amorphous Ga2O3, Ga atom (bonded to 5 O; 3.88 Å from the defect) at interstitial H (charge +1; as a hydroxyl; nearest metals Ga at 2.4 Å, Ga at 2.5 Å, Ga at 2.5 Å, Ga at 2.7 Å and Ga at 2.8 Å) / HSE06 on r²SCAN geometries (remark: such values missed their lab check; a learned potential made the glass) / quadrupole interaction constant C_Q of the ⁷¹Ga nucleus: -19.8 MHz
reaction Ru(tmm)(CO)* → Ru(tmm)* + CO* on Al-terminated RuAl(100), tmm: trimethylenemethane / r²SCAN+rVV10//rev-vdW-DF2 (remark: this method puts whole depositions too far uphill) / reaction energy with each species adsorbed separately: 1.55 eV
wurtzite ZnO (P63mc), La on Zn's site / HSE06 + a hydrogenic model with r²SCAN's band mass (remark: less sure for a partly filled d or f shell; the host's gap may be too narrow; this method missed its lab check) / ε(+/0) − Ev: 2.51 eV / Ec − ε(+/0): 0.03 eV
Ga-Zn-O in the amorphous phase (Ga:Zn at. ratio 5:1), O atom (bonded to 2 Ga and 1 Zn; 2.78 Å from the defect) at interstitial H (charge -1; as H on metal; nearest metals Ga at 1.5 Å, Ga at 2.0 Å, Ga at 3.2 Å, Zn at 3.3 Å and Ga at 3.6 Å) / r²SCAN (remark: not checked against measurements; a learned potential made the glass; usually not the lowest form at this charge; includes a lasting rearrangement of the glass; without the cell's charged background, about 0.2 eV higher per unit of positive charge; with the core hole its sign may differ) / O 1s BE shift (initial state only) vs. mean O BE of the defect-free film: 0.33 eV / initial-state oxygen 1s core-electron binding energy minus that of the same atom without the defect: 0.16 eV
HCl on a (2×2)-O overlayer at hcp hollows on Ru(0001), θ_O = 1/4 ML, adsorbed without dissociation, 0.99/nm² / RPA@PBEsol//r²SCAN+rVV10 (remark: not checked against measurements; at best metastable, as a reacted form is lower in r2SCAN+rVV10) / Ead (negative values indicate attraction to the surface): -0.51 eV
CHC(O)CF(O)O/Cu(111) / rev-vdW-DF2 / sum of net atomic Bader charges over the adsorbate: -1.66 e / Δφ on adsorption at 0.9 nm² per adsorbate: 1.28 eV / highest harmonic wavenumber of the adsorbate: 2916 cm⁻¹
gas-phase reaction SeH(OSiMe3) → SeH + OSiMe3 / a collision-limit estimate on PBE0-D3(BJ) (remark: not checked against measurements) / log10 of the upper limit to the high-pressure-limit rate constant (s⁻¹) at 200 °C: -10.5 / log10 of the upper limit to the high-pressure-limit rate constant (s⁻¹) at 300 °C: -5.6 / log10 of the upper limit to the high-pressure-limit rate constant (s⁻¹) at 400 °C: -2.2
gas-phase dissociative electron attachment e⁻ + IrCp(OH2) → Ir(OH2)⁻ (as loosely held pieces) + Cp / r²SCAN-D4//ωB97X-D3(BJ) (remark: not checked against measurements; a ground state's spin is unsure) / thermochemical reaction threshold ΔE(0 K): 1.80 eV
aqueous-phase reaction of HF₂⁻ with the hydrogen-terminated Si10 cage that cleaves the SiF₂-Si bond at an edge site representing the (100) surface, plus 3 explicit H2O, etchant conc. 1 M, proceeding associatively / ωB97M-V/C-PCM//B3LYP-D4 (remark: this method missed its lab check; rough, as its top isn't a saddle) / ΔG‡ at 25 °C (maximum rise in G from the reactants or any prior minimum): 42.0 kJ mol⁻¹ / log10 of the Eyring rate constant per bond (s⁻¹) at 25 °C and 1 M etchant: 5.4
amorphous WO₃ with 4.1 × 10¹⁴ OH/cm² (model of W native oxide), reaction O-H* + HfCl4 → O-HfCl3* + HCl at a full inhibitor layer of acetic acid (bound by AcOH + OH* → C2H3O2* + H2O; 3.4 per nm²), less one molecule per cell,, 1.46 nm² of surface per supercell / r²SCAN+rVV10 (remark: one patch of a glass that a learned potential made) / dTS(H–Cl), reacting atoms: 1.32 Å / dTS(Hf–O), reacting atoms: 2.14 Å / dTS(O–H), reacting atoms: 1.86 Å / dTS(Hf–Cl), reacting atoms: 2.80 Å
Ge–Te bond scission in GeH₂(OH)-TeGeH₃, a molecular model of GeTe, via acidic hydrolysis with H₃O⁺ in water, 3 further explicit waters, etchant at 1 mol/L, a second alternative to the lowest path found, direct path with no adduct / LC-ωPBE-D3(BJ)/SMD//B3LYP-D4 (remark: this method missed its lab check; the vibrations don't confirm a saddle; probably too high, as the hydronium must stay beside the bond) / ΔG‡ at 25 °C (maximum rise in G from the reactants or any prior minimum): 108.9 kJ mol⁻¹
the aqueous oxidation of the In-N bond of In(OH)2(H2O)-NH2 (a cluster model of InN) by H2O2, 3 further explicit waters, etchant at 1 mol/L, multistep oxidation / ωB97M-V/C-PCM//B3LYP-D4 (remark: this method missed its lab check; probably too high, as this functional overestimates saddles with a long O-O bond; includes the metal's uptake of water; the metal may hold too few waters) / Gibbs energy of the second transition state relative to the separated reactants (In-O forms, N-O forms, In-N breaks and O-O breaks, 25 °C): 121.8 kJ/mol
SiF2I adsorbed on Si-terminated MnP-type RhSi(011) (axes b < a < c) / rev-vdW-DF2 (remark: this method missed its lab check; some starts fell apart, so it may be short-lived) / E_form using HF, SiH₄, HI and H₂ gases as references: -4.56 eV
gas-phase dissociative electron attachment e⁻ + NiCl2(NCMe) → NiCl(NCMe) + Cl⁻, NCMe: acetonitrile / r²SCAN-D4//ωB97X-D3(BJ) (remark: not checked against measurements) / thermochemical reaction threshold ΔE(0 K): -0.42 eV
zinc-blende boron phosphide, H substitutional on P, charge state 0, optimized geometry with off-center H, 1E20 defects/cc / r²SCAN + T-matrix and Boltzmann transport (remark: this method missed its lab check) / average inverse relaxation time for phonon-defect scattering at 1.5 THz (mass term only): 0.031 ns⁻¹ / average inverse relaxation time for phonon-defect scattering at 2 THz (mass term only): 0.096 ns⁻¹ / average inverse relaxation time for phonon-defect scattering at 3 THz (mass term only): 0.46 ns⁻¹ / average inverse relaxation time for phonon-defect scattering at 4 THz (mass term only): 1.4 ns⁻¹ / average inverse relaxation time for phonon-defect scattering at 6 THz (mass term only): 6.7 ns⁻¹ / average inverse relaxation time for phonon-defect scattering at 8 THz (mass term only): 26 ns⁻¹
gaseous GeF(OH)2, name: fluorodihydroxogermanium / ωB97M-V without VV10//ωB97X-D3(BJ) (remark: not checked against measurements) / mean static electronic polarisability: 6.05 Å3
the aqueous cleavage of the Si-N bond of Si(NH2)2(OH)-NHSiH3 (a cluster model of silicon nitride) by HF with H3PO4, 3 further explicit waters, etchant at 1 mol/L, its parts already together, associative path / ωB97M-V/C-PCM//B3LYP-D4 (remark: this method missed its lab check; the vibrations don't confirm a saddle; probably overstates the barrier, as another protonated group would leave first; ωB97M-V's Si-N barriers are far below those from measured etch rates) / Gibbs energy of activation at 25 °C taken as the largest increase from the reactants or any preceding minimum on or off the reaction path: 81.0 kJ mol⁻¹ / per-bond log10 TST rate (rate in s⁻¹) for 1 M preassociated etchant at T = 25 °C: -1.4
the gas-phase dissociation BCl2(NH3) → BCl2 + NH3 / B2GP-PLYP-D3(BJ)//ωB97X-D3(BJ) (remark: not checked against measurements) / bond dissociation energy at 0 K: 1.05 eV
amorphous In-Ga-Zn oxide (In:Ga:Zn = 1:3:2), 11 non-hydroxyl O atoms (those within 4 Å of the defect) at interstitial H (charge +1; as a hydroxyl; nearest metals Ga at 2.5 Å, Ga at 2.6 Å, In at 2.9 Å, In at 3.3 Å and Zn at 3.5 Å) / r²SCAN (remark: not checked against measurements; a learned potential made the glass; without the cell's charged background, about 0.2 eV higher per unit of positive charge) / average defect-induced change in the initial-state O 1s binding energy of the same atoms: 0.11 eV
gas-phase reaction As(NiPr2)3 → As(NiPr2)2 + NiPr2 / ωB97M(2)//PBE0-D3(BJ) (remark: not checked against measurements) / bond dissociation energy at 298 K (as an enthalpy): 209.7 kJ mol⁻¹
adsorbate-free W(110), surface W atom (bonded to 10 W, and to F of the adsorbate; 0.2 Å above the adsorbate-free surface's top heavy atom; one of 2 alike) beside reacted SF6 (split into FS (on W) and 5 × F (on W)), adsorption density 0.88 nm⁻² / PBEsol ΔSCF on r²SCAN+rVV10 geometries (remark: its lab check passed, but had no case like this; other products may be lower) / Fermi-referenced W 4f7/2 XPS binding energy calibrated to a single measured peak: 31.76 eV / W 4f7/2 chemical shift referenced to the substrate's own W 4f7/2 line: 0.37 eV
MgO in the rock-salt structure with Be occupying 6 of the 16 Mg sites in the cell, one special quasirandom structure, stress-free, space group P1 / GGA-PBEsol (remark: not checked against measurements; the rock-salt cell is probably only metastable; the rock-salt cell is far from its ideal form) / frequency of the lowest optical mode at Γ in the 32-atom cell without LO-TO splitting: 99 cm⁻¹ / maximum optical phonon frequency at Γ (32-atom cell, LO–TO splitting neglected): 1120 cm⁻¹
amorphous oxide with a metal composition of In:Ga:Zn = 10:1:1, In atom (bonded to 5 O; 2.09 Å from the defect) at an O vacancy (charge +2; the missing O was bonded to 4 In; nearest metals In at 2.1 Å, In at 2.3 Å, In at 2.7 Å, In at 2.9 Å and In at 3.2 Å) / LAK on r²SCAN geometries (remark: such values missed their lab check, which had only other elements; a learned potential made the glass) / C_Q (e²qQ/h) of ¹¹⁵In: 292 MHz
La₃Pt₂ intermetallic (R-3), at the r2SCAN equilibrium geometry / GGA-PBEsol / ρ₀λ product along a (constant mean free path approximation): 27.1 ×10⁻¹⁶ Ω m² / ρ₀λ product along c (constant mean free path approximation): 26.5 ×10⁻¹⁶ Ω m² / constant-mean-free-path ρλ (harmonic mean over the three principal axes): 26.9 ×10⁻¹⁶ Ω m²
oxidation of the silicon model compound SiH(SiH₃)₂–H at the Si–H bond with HO₂⁻ in water, 1 further explicit water, etchant at 1 mol/L, multistep oxidation / ωB97M-V/SMD//B3LYP-D4 (remark: this method missed its lab check; with so few waters the separated reactants lie too high, so the etchant seems too reactive) / electronic energy of the pre-reaction complex with respect to the separated reactants: -27.0 kJ mol⁻¹ / relative electronic energy of TS1 (Si–O bond forming, separated reactants = 0): -29.2 kJ mol⁻¹ / electronic energy of the intermediate (IM, adduct) relative to the separated-reactant asymptote: -43.4 kJ mol⁻¹ / ΔEel(separated reactants → product complex): -464.6 kJ mol⁻¹
gas-phase reaction SiCl3(Me-amd) → SiCl3 + Me-amd, Me-amd: N,N'-dimethylacetamidinato / PBE0-D3(BJ) / shortest Si-N distance to the leaving ligand in the reactant: 1.795 Å / upper end of the range of Si–N distances to the leaving ligand in the optimized reactant structure: 1.955 Å / total bond order to the leaving ligand (Wiberg-Mayer analysis): 1.09 / net Bader charge on the leaving group in the reactant: -0.72 e / De to unrelaxed fragments: 510 kJ mol⁻¹
the first transition state in the aqueous cleavage of the Si-N bond of Si(NH2)3-NHBH2 (a cluster model of SiBN) by OH⁻, 3 further explicit waters, etchant at 1 mol/L, associative path; at this point: Si-O forms and H transfer / B3LYP-D4/C-PCM / internuclear distance of the scissile Si–N bond to the leaving group: 1.806 Å / modulus of the imaginary frequency ωi: 155 cm⁻¹ / length of the forming Si–O bond: 2.280 Å / angle of the bond being formed to the leaving-group bond: 178 deg
the reaction CCC* → C2* + C* on Si-terminated PtSi(011) (axes b < a < c) / harmonic transition-state theory on RPBE//rev-vdW-DF2 (remark: the surface itself rearranges; the barrier may be too low, as DFT didn't follow the whole path) / log10 of the rate constant of the forward reaction in s⁻¹ at 200 °C: -13.9 / log10 of the rate constant of the forward reaction in s⁻¹ at 300 °C: -9.1 / log10 of the rate constant of the forward reaction in s⁻¹ at 400 °C: -5.7
amorphous Si₃N₄ with NH₂ and NH surface densities of 4.3 and 4.3 nm⁻², respectively, surface N atom (bonded to H and Si, and to C of the adsorbate; 0.4 Å below the adsorbate-free surface's top heavy atom) beside reacted CO (inserted into a surface Si-N bond), adsorption density 0.86 nm⁻² / HSE06 ΔSCF on r²SCAN+rVV10 geometries (remark: its lab check passed, but had no case like this; one small patch, and a learned potential made the glass; the surface is metastable, as it has a lower form; other products may be lower) / N 1s core ionization energy (relative to the vacuum level of the surface with no adsorbate, calibrated using one experimental peak): 402.74 eV / N 1s chemical shift referenced to the substrate's own N 1s line: 1.67 eV
gaseous COBr, name: bromooxocarbon / ωB97M-V//ωB97X-D3(BJ) (remark: not checked against measurements) / IE_v: 10.09 eV / vertical electron affinity: 2.14 eV / adiabatic EA (anion relaxes to weakly associated fragments): 3.51 eV / vertical detachment energy (VDE) of the anion as a loosely bound fragment complex: 3.34 eV
Si dangling bond (backed by three N) near the interface of SiO2 on Si3N4, a-Si₃N₄ side of interface 1, d = 6.8 Å / HSE (remark: one site in one model; this method missed its lab check) / isotropic 29Si hyperfine parameter at the most spin-polarized atom in charge state 0: -978.0 MHz
the gas-phase reaction WF2Cl4 → WFCl4 + F / a collision-limit estimate on PBE0-D3(BJ) (remark: not checked against measurements) / log10 of the upper limit to the high-pressure-limit rate constant (s⁻¹) at 200 °C: -23.0 / log10 of the upper limit to the high-pressure-limit rate constant (s⁻¹) at 300 °C: -15.8 / log10 of the upper limit to the high-pressure-limit rate constant (s⁻¹) at 400 °C: -10.8